ωB97M-V//ωB97X-D3(BJ) predicts that the gas-phase dissociative electron attachment e⁻ + Co(CO)2(NO)(N2) → Co(CO)2(N2) + NO⁻ (remark: not checked against measurements; spin-contaminated) has a reaction threshold energy from thermochemistry at 0 K of 1.53 eV.
r2SCAN-D4//ωB97X-D3(BJ) predicts that the gas-phase dissociative ionization e⁻ + Rh(OH)2 → Rh(OH) + OH⁺ + 2 e⁻ (remark: not checked against measurements) has a reaction threshold energy from thermochemistry at 0 K of 16.42 eV.